Calculated properties

rev-vdW-DF2//r²SCAN+rVV10 predicts that the reaction O-Sn(NMe2)3* + OH → O-Sn(NMe2)2(OH)* + NMe2 (ligand's substitution by a radical; following O-H* + Sn(NMe2)4 → O-Sn(NMe2)3* + HNMe2; the grafted Sn is bonded to one O of the surface) on α-cristobalite SiO2(101) with 4.9 single silanols per nm² (1.63 nm² cell) (remark: not checked against measurements; the saddle may be that of another motion) has a TS energy vs. separated reactants of -1.83 eV and a reverse reaction barrier relative to the adsorbed product state of 0.20 eV. rev-vdW-DF2//r²SCAN+rVV10 predicts that the reaction HfCl4 → HfCl3* + Cl* at a full inhibitor layer of butanoic acid (bound by nPrCOOH → C4H7O2* + ½ H2; 6.3 per nm²), less one molecule per cell, on bare (0001) face of ruthenium (1.57 nm² cell) (remark: not checked against measurements; from a constrained structure, not a true saddle; the inhibitors move aside, over an unknown barrier; the top may be a constrained point on the way into the layer) has an apparent activation energy relative to the separated reactants of 0.62 eV and a shift of the transition-state energy by the inhibitor, inhibited less uninhibited surface, each at its best site of 2.95 eV. HSE06-D3(BJ)//r²SCAN+rVV10 predicts that the reaction N-H* + HfI4 → N-HfI3* + HI at a full inhibitor layer of butanal (bound by butanal → C4H8O*; 0.9 per nm²) on amorphous Si3N4 surface with 4.3 NH2 nm⁻² and 4.3 NH nm⁻² (1.16 nm² cell) (remark: not checked against measurements; its edge-sharing tetrahedra may be unusually reactive; one patch of a glass that a learned potential made; the slab has a lower form) has an apparent activation energy relative to the separated reactants of -1.81 eV, a barrier height measured from the adsorbed state of 0.54 eV and a shift of the transition-state energy by the inhibitor, inhibited less uninhibited surface, each at its best site of 0.01 eV. ωB97M-V//r²SCAN+rVV10 gives the reaction Hf(NEtMe)4 → HfC12H32N4(H)* (in which the surface's O-H bond parts, with what it took from the surface in brackets; Hf(NEtMe)4 = tetrakis(ethylmethylamido)hafnium) at a full inhibitor layer of butanethiol (bound by BuSH + OH* → C4H9S* + H2O; 3.3 per nm²), less one molecule per cell, on amorphous HfO2 surface with an OH density of 6.7 nm⁻² (1.19 nm² cell) (remark: not checked against measurements; from a constrained structure, not a true saddle; one patch of a glass that a learned potential made) an apparent activation energy relative to the separated reactants of -1.17 eV, a barrier height measured from the adsorbed state of 0.14 eV and a shift of the transition-state energy by the inhibitor, inhibited less uninhibited surface, each at its best site of 0.48 eV. r²SCAN+rVV10 gives the reaction HfCp(NMe2)3 → Hf(C5H5)(NMe2)2* + NMe2* (HfCp(NMe2)3 = (cyclopentadienyl)tris(dimethylamido)hafnium) at a full inhibitor layer of 1-hexyne (bound by BuCCH → C6H9* + ½ H2; 5.4 per nm²), less one molecule per cell, on bare (110) face of tungsten (1.48 nm² cell) (remark: not checked against measurements; from a constrained structure, not a true saddle) an apparent activation energy relative to the separated reactants of 5.32 eV, a barrier height measured from the adsorbed state of 5.99 eV and a shift of the transition-state energy by the inhibitor, inhibited less uninhibited surface, each at its best site of 8.29 eV. r²SCAN+rVV10 predicts that the reaction Hf(NEtMe)4 → Hf(NEtMe)3* + NEtMe* (Hf(NEtMe)4 = tetrakis(ethylmethylamido)hafnium) at a full inhibitor layer of butylphosphonic acid (bound by BuPO3H2 → PC4H10O3* + ½ H2; 5.4 per nm²), less one molecule per cell, on bare Cu(111) (1.48 nm² cell) (remark: not checked against measurements; a surface atom is drawn up, over an unknown barrier; from a constrained structure, not a true saddle; the inhibitors move aside, over an unknown barrier; the reference layer relaxed to a lower form) has an apparent activation energy relative to the separated reactants of 3.42 eV, a barrier height measured from the adsorbed state of 4.05 eV and a shift of the transition-state energy by the inhibitor, inhibited less uninhibited surface, each at its best site of 4.94 eV. r²SCAN+rVV10 gives the reaction Si-C + H2O → Si-OH + H-C of one molecule with one Si-C bond in amorphous SiOCN network in which 11% of the atoms are hydrogen (simulation cell Si40O40N18C10H14) (at one 1.88 Å bond picked as typical, with the attacked Si bonded to 2 O, 1 N and 1 C, and the leaving C to 2 H and 2 Si at angles of 106°, 106° and 129° to the bond) (remark: barely checked against measurements; the glass is a bond-switching model; probably about 0.2 eV too low, to judge by coupled cluster on molecules) a relative TS energy ΔETS (w.r.t. the gas-phase reactant and guest-free glass) of 1.65 eV and an Ea (from the molecule's lowest state next to the bond) of 2.07 eV. r²SCAN+rVV10 gives the reaction Ru(cymene)(chd) → Ru(cymene)* + chd (Ru(cymene)(chd) = (1,3-cyclohexadiene)(p-cymene)ruthenium) on amorphous Al2O3 with 7.2 OH per nm² (1.11 nm² cell) (remark: this method missed its lab check on barriers; a lower path may exist; crowded by its periodic images; one patch of a glass that a learned potential made; the products lie above the transition state; the saddle may be that of another motion; the slab has a lower form) an apparent activation energy relative to the separated reactants of 0.16 eV. PBE0-D3(BJ) on r²SCAN+rVV10 geometries gives the reaction Si-O + NH3 → Si-NH2 + H-O of one molecule with one Si-O bond in fluorinated silica glass (SiOF) at 7 at.% F (simulated as Si36F8O68) (lowest found in a search over such bonds) (remark: barely checked against measurements; the glass is a bond-switching model; probably about 0.2 eV too low, to judge by coupled cluster on molecules) a relative TS energy ΔETS (w.r.t. the gas-phase reactant and guest-free glass) of 0.39 eV. optB88-vdW//r²SCAN+rVV10 predicts that the reaction [C5H4N]* + Mo(NtBu)2(NMe2)2 → NMe2* + [C5H4N]Mo(NtBu)2(NMe2)* (Mo(NtBu)2(NMe2)2 = bis(tert-butylimido)bis(dimethylamido)molybdenum) at a full inhibitor layer of pyridine (bound by pyridine → C5H4N* + ½ H2; 4.6 per nm²), less one molecule per cell, on bare Mo(110) (1.54 nm² cell) (remark: not checked against measurements; from a constrained structure, not a true saddle) has an apparent activation energy relative to the separated reactants of 1.08 eV. r²SCAN+rVV10 predicts that the reaction MoO2Cl2 → MoO2Cl* + Cl* at a full inhibitor layer of 3-hexyne (bound by hexyne → C6H9* + ½ H2; 3.4 per nm²), less one molecule per cell, on bare (0001) face of cobalt (1.47 nm² cell) (remark: not checked against measurements; from a constrained structure, not a true saddle; the reference layer relaxed to a lower form) has an apparent activation energy relative to the separated reactants of -2.74 eV. optB88-vdW//r²SCAN+rVV10 gives the reaction [C5H7O2]* + Mo(C6H6)2 → [C5H7O2]Mo(C6H6)* + C6H6 at a full inhibitor layer of acetylacetone (enol) (bound by Hacac → C5H7O2* + ½ H2; 3.4 per nm²), less one molecule per cell, on clean TiN(100) surface (1.78 nm² cell) (remark: not checked against measurements; a structure isn't fully relaxed; the top may be a constrained point on the way into the layer) an apparent activation energy relative to the separated reactants of 1.06 eV.